Simulation summary

Q: What does DFT (r2SCAN) give for monoclinic Ni11 Zn1 [C2/m]?
A: The energy of formation is -0.03 eV/atom.

Q: What does DFT (r2SCAN) give for BaCdSi [P-6m2]?
A: The energy above competing phases is 21 meV/atom and the states at Fermi level is 0.27 per eV per atom.

Q: What does DFT (r2SCAN) give for Mo3Si2O13 [P1]?
A: The energy of formation is -2.29 eV/atom.

Q: What does DFT (r2SCAN) give for orthorhombic B10 C4 Ce3 [Amm2]?
A: The net moment is 0.18 μB/atom.

Q: What does r2SCAN+rVV10 give for monoclinic Co1 Cr1 Rb2 S4 [C2/m]?
A: The net moment is 0.00 μB/atom.

Task: estimate the r2SCAN+rVV10 result for trigonal I2 Mg5 Se4 [P-3m1].
Answer: volume 23.8 Å³/atom

Q: What does r2SCAN+rVV10 give for rhombohedral F6 Pt1 Ru1 [R-3]?
A: The largest atomic moment is 1.13 μB, the magnetisation is 0.00 T and the lead of parallel spins over the best other order is -86 meV per magnetic atom.

Task: estimate the DFT (r2SCAN) result for CoNiSi4 [P4/mmm].
Answer: energy of formation -0.42 eV/atom

Task: estimate the DFT (r2SCAN) result for hexagonal B4 Os3 Pa2 Ru3 [P6/mmm].
Answer: volume 13.2 Å³/atom

Task: estimate the vdW-DF-cx result for orthorhombic Cs3 Li1 Pt2 Se4 [Immm].
Answer: density 6.60 g/cm³ and energy above competing phases -3 meV/atom

Q: What does DFT-PBE give for KClO4 [I41/a]?
A: The density is 2.35 g/cm³ and the cohesive energy is 3.08 eV/atom.
In experiments on KClO4 (orthorhombic, Pnma), the density is 2.52 g/cm³.

Task: estimate the DFT-PBEsol result for TaSCl3 [P-1] (compare: mixture).
Answer: volume in PBEsol 27.55 Å³ per atom and formation energy in PBEsol -1.264 eV per atom

Task: estimate the rev-vdW-DF2 result for triclinic Br1 I1 Te8 [P1].
Answer: energy of formation -0.03 eV/atom

Task: estimate the r2SCAN+rVV10 result for CsCuUSe3 [Cmcm].
Answer: energy of formation -1.35 eV/atom

Q: What does DFT (r2SCAN) give for orthorhombic Li1 Na2 O4 P1 [Pmn21]?
A: The energy of formation is -2.41 eV/atom.

Task: estimate the r2SCAN+U result for monoclinic Co1 Cr1 F6 [P21/c].
Answer: largest atomic moment 3.10 μB, magnetisation 0.00 T and lead of parallel spins over the best other order -69 meV per magnetic atom

Q: What does DFT (r2SCAN) give for hexagonal Ge1 Na2 Pd1 [P63/mmc]?
A: The density is 4.31 g/cm³, the cohesive energy is 2.77 eV/atom and the states at Fermi level is 0.65 per eV per atom.

Q: What does r2SCAN+rVV10 give for tetragonal Br4 K2 Pd1 [I4/mmm]?
A: The density is 3.90 g/cm³, the cohesive energy is 3.04 eV/atom and the states at Fermi level is 0.191 per eV per atom.
In experiments on Br4 K2 Pd1 (P4/mmm), the density is 3.559 g/cm³.

Q: What does r2SCAN+rVV10 give for RbGe3AsS5 [C2]?
A: The energy of formation is -0.55 eV/atom.

Task: estimate the DFT (r2SCAN) result for BaB2C4 [Amm2].
Answer: volume 13.4 Å³/atom

Task: estimate the r2SCAN+rVV10 result for tetragonal As1 O10 V3 [P-4m2].
Answer: net moment 0.00 μB/atom

Q: What does r2SCAN+rVV10 give for LiTaO2F2 [P4/nmm]?
A: The energy of formation is -3.20 eV/atom.

Q: What does r2SCAN+U give for tetragonal Ba1 Fe1 O2 [I4/mmm]?
A: The density is 5.85 g/cm³ and the energy above competing phases is 65 meV/atom.

Q: What does DFT (r2SCAN) give for orthorhombic Cu1 Mg3 Na1 Se4 [Pmm2]?
A: The energy of formation is -1.16 eV/atom.

Q: What does r2SCAN+U give for trigonal As2 Mn3 [P-3m1]?
A: The computed least direct gap is 1.29 eV.

Task: estimate the r2SCAN+U result for orthorhombic Co1 K2 O3 [Cmme].
Answer: density 2.82 g/cm³ and energy above competing phases 35 meV/atom

Task: estimate the DD-r2SCANH with spin-orbit coupling result for La2BrCl2 [C2/m].
Answer: computed band gap 0.96 eV

Q: What does PBEsol+DMFT at 600 K with a fixed double counting, paramagnetic give for cubic Cu1 S4 V2 [Fd-3m] (double counting: fixed, kelvin: 600)?
A: The paramagnet's gap by DMFT is 0.0 eV, the mass enhancement by DMFT is 2.4, the electronic heat capacity coefficient γ by DMFT, per formula unit is 30.6 mJ/(mol K²), the paramagnet's largest lasting local moment along one axis by DMFT is 1.3 μB and the largest instantaneous local moment along one axis by DMFT is 2.14 μB.
In experiments on Cu1 S4 V2 (spinel, Fd-3m), the band gap is 0 eV (a metal, no gap).

Task: estimate the DFT (r2SCAN) result for ZnThTa2O8 [P2].
Answer: volume 12.7 Å³/atom

Q: What does DFT (r2SCAN) give for tetragonal Os2 P6 Ru4 Th3 [I4/mmm]?
A: The net moment is 0.00 μB/atom.

Task: estimate the r2SCANh result for monoclinic H3 K1 O5 S1 [P21/c].
Answer: energy of formation -1.47 eV/atom

Q: What does r2SCAN+rVV10 give for orthorhombic Cl2 I2 Re1 [Fdd2]?
A: The density is 5.73 g/cm³, the energy above competing phases is 95 meV/atom and the cohesive energy is 3.12 eV/atom.